Compound & Symmetry & Functional & Result & experimental value \\
\hline
Cs4IrCuC4 & P-3m1, No. 164 & GGA-PBEsol & density 4.986 g/cm³; mean distance to the nearest neighbour 2.210 Å; lattice constant a 5.634 Å; lattice constant c 10.12 Å; mean distance from Cs to its 12 nearest neighbours 3.612 Å & - \\
SiSeS & I212121 & GGA-PBE & density 3.045 g/cm³; mean distance to the nearest neighbour 2.209 Å; lattice constant a 5.693 Å; lattice constant b 5.934 Å; lattice constant c 8.983 Å; mean distance from S to its 2 nearest neighbours 2.162 Å & SiSeS (phase not stated): density 2.67 g/cm³ (orthorhombic, shock-synthesised, X-ray density) \\
Bi4Sb4Se6TeS5 & Pm & PBE+D3(BJ) & density 6.508 g/cm³; mean distance to the nearest neighbour 2.791 Å; lattice constant a 6.996 Å; lattice constant b 4.040 Å; lattice constant c 18.97 Å; β of the conventional cell 97.16 ° & - \\
ordered GeSe0.5S1.5 & Cm, No. 8 & PBE+D3(BJ) & density 3.397 g/cm³; mean distance to the nearest neighbour 2.269 Å; lattice constant a 10.72 Å; lattice constant b 5.933 Å; lattice constant c 5.832 Å; β of the conventional cell 122.4 ° & - \\
TiNb2MnP2 & Pmn21, No. 31 & GGA-PBEsol & density 7.045 g/cm³; mean distance to the nearest neighbour 2.427 Å; lattice constant a 3.431 Å; lattice constant b 6.358 Å; lattice constant c 7.577 Å; mean distance from Ti to its 6 nearest neighbours 2.478 Å & - \\
In4B2AsP5 & Cm, No. 8 & GGA-PBEsol & density 4.842 g/cm³; mean distance to the nearest neighbour 2.180 Å; lattice constant a 6.763 Å; lattice constant b 11.48 Å; lattice constant c 6.763 Å; β of the conventional cell 111.8 ° & - \\
ordered Sn0.625Si0.375 & P-43m, No. 215 & GGA-PBEsol & density 4.882 g/cm³; mean distance to the nearest neighbour 2.639 Å; lattice constant a 6.132 Å; mean distance from Si to its 4 nearest neighbours 2.622 Å; mean distance from Sn to its 4 nearest neighbours 2.677 Å & - \\
Na2LiAlF6 & Fm-3m, No. 225 & GGA-PBE & density 2.893 g/cm³; mean distance to the nearest neighbour 2.014 Å; lattice constant a 7.635 Å; mean distance from Na to its 12 nearest neighbours 2.701 Å & - \\
ordered HgSe0.75S0.25 & P-43m, No. 215 & DFT-LDA & density 8.141 g/cm³; mean distance to the nearest neighbour 2.575 Å; lattice constant a 6.023 Å; mean distance from Se to its 4 nearest neighbours 2.631 Å; mean distance from S to its 4 nearest neighbours 2.542 Å & - \\
PbGeSi6C6Sn2 & Pm, No. 6 & r2SCAN meta-GGA & density 5.261 g/cm³; mean distance to the nearest neighbour 1.978 Å; lattice constant a 5.966 Å; lattice constant b 3.212 Å; lattice constant c 12.50 Å; β of the conventional cell 93.05 ° & - \\
AuCoNi2Sn4 & P2/m & GGA-PBEsol & density 9.826 g/cm³; mean distance to the nearest neighbour 2.543 Å; lattice constant a 5.156 Å; lattice constant b 3.972 Å; lattice constant c 7.000 Å; β of the conventional cell 90.76 ° & - \\
Cd2AsPTe6 & Cm, No. 8 & PBE+D3(BJ) & density 5.972 g/cm³; mean distance to the nearest neighbour 2.590 Å; lattice constant a 7.017 Å; lattice constant b 12.16 Å; lattice constant c 7.496 Å; β of the conventional cell 107.5 ° & - \\
ordered Al0.75Ga0.25Sb & P3m1, No. 156 & GGA-PBE & density 4.410 g/cm³; mean distance to the nearest neighbour 2.689 Å; lattice constant a 4.385 Å; lattice constant c 14.42 Å; mean distance from Al to its 4 nearest neighbours 2.691 Å; mean distance from Ga to its 4 nearest neighbours 2.692 Å & - \\
Rb4ClF3 & Pm-3m, No. 221 & GGA-PBEsol & density 3.423 g/cm³; mean distance to the nearest neighbour 2.975 Å; lattice constant a 5.950 Å; mean distance from F to its 6 nearest neighbours 2.975 Å; mean distance from Cl to its 6 nearest neighbours 2.975 Å & - \\
ordered Zn0.25Cd0.75Te0.75Se0.25 & R3m, No. 160 & DFT-LDA & density 6.015 g/cm³; mean distance to the nearest neighbour 2.580 Å; lattice constant a 8.786 Å; lattice constant c 10.71 Å; mean distance from Te to its 4 nearest neighbours 2.722 Å; mean distance from Se to its 4 nearest neighbours 2.590 Å & - \\
rhombohedral perovskite GaLaO3 & - & r2SCAN meta-GGA & density 7.229 g/cm³; mean distance to the nearest neighbour 2.066 Å; lattice constant a 5.531 Å; lattice constant c 13.35 Å; mean distance from La to its 3 nearest neighbours 2.428 Å & a = 5.579, c = 13.54 Å (high-temperature, LaAlO3 type, high-temperature phase, hexagonal axes); GaLaO3 (perovskite, Pnma): density 7.208 g/cm³ (from unit-cell volume) \\
BaPbLaPO6 & F-43m, No. 216 & GGA-PBEsol & density 7.529 g/cm³; mean distance to the nearest neighbour 2.026 Å; lattice constant a 8.136 Å; mean distance from Ba to its 12 nearest neighbours 2.892 Å; mean distance from Pb to its 12 nearest neighbours 2.892 Å & - \\
Ba2SO & P4/mmm, No. 123 & GGA-PBEsol & density 4.971 g/cm³; mean distance to the nearest neighbour 2.997 Å; mean distance from O to its 6 nearest neighbours 2.998 Å; mean distance from S to its 6 nearest neighbours 2.998 Å & - \\
Cs2Pt3Se4 & Fmmm & r2SCAN meta-GGA & density 7.186 g/cm³; mean distance to the nearest neighbour 2.778 Å; lattice constant a 6.683 Å; lattice constant b 11.44 Å; lattice constant c 14.11 Å; mean distance from Pt to its 4 nearest neighbours 2.477 Å & - \\
Cd2HgZnS4 & Amm2 & GGA-PBEsol & density 5.470 g/cm³; mean distance to the nearest neighbour 2.430 Å; lattice constant a 4.039 Å; lattice constant b 8.110 Å; lattice constant c 11.47 Å; mean distance from Cd to its 4 nearest neighbours 2.521 Å & - \\
ordered In0.75Al0.25N & Pm, No. 6 & GGA-PBEsol & density 6.292 g/cm³; mean distance to the nearest neighbour 2.021 Å; lattice constant a 5.550 Å; lattice constant b 3.414 Å; lattice constant c 5.955 Å; β of the conventional cell 90.25 ° & - \\
ordered In0.25Ga0.25Al0.5N & Pm, No. 6 & GGA-PBEsol & density 5.165 g/cm³; mean distance to the nearest neighbour 1.923 Å; lattice constant a 5.223 Å; lattice constant b 3.219 Å; lattice constant c 5.633 Å; β of the conventional cell 90.21 ° & - \\
ordered HgSe0.25S0.75 & Pmm2, No. 25 & GGA-PBEsol & density 7.697 g/cm³; mean distance to the nearest neighbour 2.563 Å; lattice constant a 4.206 Å; lattice constant b 8.423 Å; lattice constant c 5.954 Å; mean distance from S to its 4 nearest neighbours 2.555 Å & - \\
Na6SbPS8 & P-4, No. 81 & GGA-PBE & density 2.466 g/cm³; mean distance to the nearest neighbour 2.480 Å; lattice constant a 7.124 Å; lattice constant c 7.259 Å; mean distance from P to its 4 nearest neighbours 2.073 Å; mean distance from Sb to its 4 nearest neighbours 2.359 Å & - \\
Cs3RbGa4S8 & C2 & r2SCAN meta-GGA & density 3.426 g/cm³; mean distance to the nearest neighbour 2.624 Å; lattice constant a 11.23 Å; lattice constant b 12.16 Å; lattice constant c 7.479 Å; β of the conventional cell 104.6 ° & - \\
ilmenite-type magnesium metagermanate & - & GGA-PBEsol & density 4.922 g/cm³; mean distance to the nearest neighbour 1.902 Å; lattice constant a 4.962 Å; lattice constant c 13.76 Å; mean distance from Ge to its 6 nearest neighbours 1.916 Å & density 4.97 g/cm³ (ilmenite), a = 4.94, c = 13.76 Å (hexagonal, single crystal) \\
gallium sesquioxide & R-3, No. 148 & GGA-PBE & density 5.873 g/cm³; mean distance to the nearest neighbour 1.941 Å; lattice constant a 5.102 Å; lattice constant c 14.11 Å; mean distance from Ga to its 6 nearest neighbours 2.039 Å & Ga2O3 (α, R-3c): density 6.44 g/cm³ (X-ray density) \\
La6In8GaGe & I4/m, No. 87 & GGA-PBEsol & density 7.160 g/cm³; mean distance to the nearest neighbour 2.991 Å; lattice constant a 8.540 Å; lattice constant c 12.05 Å; mean distance from Ge to its 6 nearest neighbours 3.052 Å; mean distance from Ga to its 6 nearest neighbours 3.219 Å & - \\
MgCd2Zn3O6 & C2, No. 5 & GGA-PBE & density 5.483 g/cm³; mean distance to the nearest neighbour 2.032 Å; lattice constant a 10.67 Å; lattice constant b 4.787 Å; lattice constant c 6.759 Å; β of the conventional cell 108.2 ° & - \\
YSc2AlN4 & Pmm2, No. 25 & r2SCAN meta-GGA & density 4.667 g/cm³; mean distance to the nearest neighbour 2.207 Å; lattice constant a 3.186 Å; lattice constant b 4.575 Å; lattice constant c 6.391 Å; mean distance from Sc to its 6 nearest neighbours 2.271 Å & - \\
ordered Mg0.5Zn0.5TiO3 & R3, No. 146 & GGA-PBE & density 4.411 g/cm³; mean distance to the nearest neighbour 1.917 Å; lattice constant a 5.109 Å; lattice constant c 14.06 Å; mean distance from Zn to its 6 nearest neighbours 2.155 Å; mean distance from Mg to its 6 nearest neighbours 2.121 Å & - \\
ordered LiCaSb0.25P0.25As0.5 & Fmm2, No. 42 & GGA-PBE & density 3.013 g/cm³; mean distance to the nearest neighbour 2.701 Å; lattice constant a 8.291 Å; lattice constant b 8.669 Å; lattice constant c 15.05 Å; mean distance from P to its 3 nearest neighbours 2.406 Å & - \\